Computed values

compound  space group  system  theory  remark  result
H-terminated Ge(100)-(2×1) (one H per dimer atom)  -  etch step (*Ge)2(*GeH)GeBr + HCl(g) → (*Ge)2GeBrCl + *GeH2 (HCl breaking the Ge-Ge dimer bond), simulation box with 1.28 nm² in-plane area  transition-state theory on HSE06-D3(BJ)//r2SCAN+rVV10 with a ωB97M-V cluster correction  r2SCAN+rVV10 missed its lab check on barriers; a lower path may exist  log10 of the rate of crossing the barrier in s⁻¹ (from the gas at 1 Torr, per free site, 25 °C) -21.9; log10 of the rate of crossing the barrier in s⁻¹ (from the gas at 1 Torr, per free site, 250 °C) -11.1; log10 of the rate of crossing the barrier in s⁻¹ (from the gas at 1 Torr, per free site, 600 °C) -5.3; log10 of the rate constant of crossing the barrier in s⁻¹ (from the adsorbed state, 25 °C) -16.0; log10 of the rate constant of crossing the barrier in s⁻¹ (from the adsorbed state, 250 °C) -3.9
SiF₄ adsorbate on the (110) face of fluorinated rutile SnO₂, 4.7 terminal F/nm² and 4.7 bridging F/nm²  -  molecular adsorption, coverage 0.78 nm⁻²  r2SCAN+rVV10  -  shortest nonbonded distance from adsorbate Si to surface F 2.81 Å; largest change in Si-F bond length on adsorption 0.008 Å
gadolinium replacing hafnium paired with a vacancy of oxygen at the 180-degree domain wall on (100) in polar orthorhombic (Pca21) Hf₀.₅Zr₀.₅O₂  -  tetragonal pattern inverted, polar layers aligned, layer-by-layer cation ordering along c, defect charge q = +1, located at (0, 0, 0) and (0.25, -0.25, 0.25) of the non-polar parent cell, 3-coordinate O site, one defect per 51 Å² of wall, oxygen crossing the cation plane as the wall moves  LDA on r2SCAN+rVV10 geometries  not checked against measurements  barrier for the same area of wall without the defect 0.138 eV
monoclinic hafnium oxide  P2₁/c  substitutional indium on the hafnium site adjacent to substitutional nitrogen on the oxygen site, charge +1, spin 1/2, on the O site with 3 Hf at a mean 2.08 Å, about C1 symmetry, nucleus: N with 1 O at 1.39 Å and 2 Hf at 2.14 to 2.25 Å, part of the defect and with the most spin  HSE  -  net p spin on the atom (in its PAW sphere) 0.525 electrons
aqueous conversion of [Sn(C2H3N3)2(H2O)3]²⁺ (roughly square pyramidal, singlet, ligand bound by 2 ring N, protonated at ring N ×2) to [Sn(C2H3N3)2(H2O)]²⁺ (trigonal pyramidal, singlet, ligand bound by 2 ring N, protonated at ring N ×2)  -  balanced by liquid water; ligand, in any protonation state: 1,2,4-triazole  ωB97M-V/SMD//B3LYP-D4 with no outer waters  not checked against measurements  standard Gibbs energy change at 25 °C -1.9 kJ/mol
Zn-site-doped ZnO (P63mc, [Mo]/([Mo]+[Zn]) = 6.25%, N_Mo = 2.6×10²¹ cm⁻³)  -  neutral dopant superlattice, lattice fixed at the undoped r2SCAN value, Cs site, without SOC  HSE06 on r2SCAN geometries  not checked against measurements; another form is close in energy, and other methods may prefer it  mean energy of the second-lowest minority-spin Mo d level in the conduction band (above the valence band edge) 5.87 eV; bottom of the second-lowest minority-spin Mo d level in the conduction band (above the valence band edge) 5.23 eV; top of the second-lowest minority-spin Mo d level in the conduction band (above the valence band edge) 7.46 eV; filling of the second-lowest minority-spin Mo d level in the conduction band 0.0 %; share on Mo of the second-lowest minority-spin Mo d level in the conduction band 61 %
clean InP(111)A-(2×2) surface  -  reaction GaCl3(g) → GaCl2* + Cl* (dissociative adsorption; GaCl2 goes to the P atom and Cl to the In atom) at two bonded surface atoms (bare In and bare P), slab model with a 1.80 nm² lateral cell  ωB97M-V//r2SCAN+rVV10  r2SCAN+rVV10 missed its lab check on barriers  activation barrier (from the adsorbed state) 0.20 eV; transition-state energy (relative to the separated reactants) -2.00 eV
α-gallium nitride  -  substitutional calcium on the gallium site adjacent to substitutional sulfur on the nitrogen site, charge +1, spin 1/2, about Cs symmetry, nucleus: N with 4 Ga at 1.92 to 1.96 Å, 2.86 Å from the atom with the most spin, mean of 2 alike  HSE  -  net p spin on the atom (in its PAW sphere) 0.044 electrons
the reaction SiH3CH3* → SiH2CH3* + H* on Si-terminated NbSi2(10-12) precovered with 16.3 F per nm²  -  1.53 nm² cell  RPBE//rev-vdW-DF2  the surface itself rearranges; it may split as it lands; the layer has a lower arrangement that the search missed; the layer rearranges into a higher form than its reference, and a lower one may exist; may include a further rebuilding of the surface; the reactant is unbound in this method, so this means little  activation barrier from the adsorbed reactant 2.18 eV
Al₂Ca  Fd-3m  oxygen at an interstitial site adjacent to a calcium vacancy  LAK + defect scattering theory  not checked against measurements  residual resistivity in the dilute limit 16.4 μΩ cm per at.%
aqueous conversion of [VO(C2H5O7P2)(OH)(H2O)2]²⁻ (distorted octahedral, doublet, ligand bound by 2 phosphoryl O, protonated at alcohol O and phosphoryl O) to [VO(C2H4O7P2)(H2O)2]²⁻ (trigonal bipyramidal, doublet, ligand bound by 2 phosphoryl O, protonated at alcohol O)  -  balanced by liquid water; ligand, in any protonation state: 1-hydroxyethane-1,1-diphosphonate  r2SCAN-D4/SMD//B3LYP-D4 with no outer waters  not checked against measurements  standard Gibbs energy change at 25 °C 11.4 kJ/mol
Si2N2O  Cmc21  O on N's site, net spin 0 μB at charge -1 and 1 μB at charge -2, in a metastable form at charge -2  DD-r2SCAN  one charge is never the lowest (negative U); such values missed their lab check  relaxation energy (charge -1, from the geometry of charge -2) 1.91 eV; Huang Rhys factor (charge -1, from the geometry of charge -2) 49; effective phonon energy (charge -1, along the -1/-2 configuration coordinate) 35 meV; relaxation energy (charge -2, from the geometry of charge -1) 1.25 eV; Huang Rhys factor (charge -2, from the geometry of charge -1) 35; effective phonon energy (charge -2, along the -1/-2 configuration coordinate) 31 meV
amorphous gallium-zinc oxide (2:1 Ga:Zn)  -  O atom (bonded to 2 Ga and 1 Zn; 2.87 Å from the defect) at an O vacancy (charge +2; the missing O was bonded to 2 Ga and 1 Zn; nearest metals Zn at 2.4 Å, Ga at 2.5 Å, Ga at 2.8 Å, Ga at 2.9 Å and Zn at 3.3 Å)  r²SCAN  not checked against measurements; a learned potential made the glass; without the cell's charged background, about 0.2 eV higher per unit of positive charge; with the core hole its sign may differ  initial-state O 1s binding-energy shift (relative to its element's mean in the defect-free film) -0.23 eV; initial-state O 1s binding-energy shift (relative to the same atom without the defect) -0.27 eV
one Ne atom on free-standing monolayer 1H-WS2 with a vacancy of one W and three of its S neighbours (cut from the upper face)  -  -  transition-state theory on rev-vdW-DF2 on r2SCAN+rVV10 geometries  not checked against measurements; the defect has reconstructed, with an atom moved to another site; rough, by a factor of ten or more; no tunnelling  log10 of the rate of crossing the barrier through the sheet in s⁻¹ (per opening, from the gas at 1 bar, 25 °C) -37.7; log10 of the rate of crossing the barrier through the sheet in s⁻¹ (per opening, from the gas at 1 bar, 400 °C) -13.2
intact Al–Sn bond near the interface of amorphous Al₂O₃ on a SnO(001) substrate  -  0.7 Å into the SnO from interface 1, total charge 0, reaction: Al-Sn + HCl → Al-Cl + H-Sn  RPBE  one path at one site in one model; not checked against measurements  energy of the initial state relative to the neutral site alone and HCl in the gas 0.96 eV; energy of the transition state relative to the neutral site alone and HCl in the gas 1.97 eV; energy of the final state relative to the neutral site alone and HCl in the gas 1.66 eV
zincblende zinc telluride  -  substitutional arsenic on the tellurium site, charge state -1, free-carrier scattering neglected, defect concentration 1 × 10²⁰ cm⁻³  HSE06 (partly with r2SCAN force constants) + T-matrix and Boltzmann transport  the same calculation in r2SCAN missed its lab check on dopants that give free carriers  lattice thermal conductivity at 300 K (with only the defect's mass change) 16.8 W/(m K)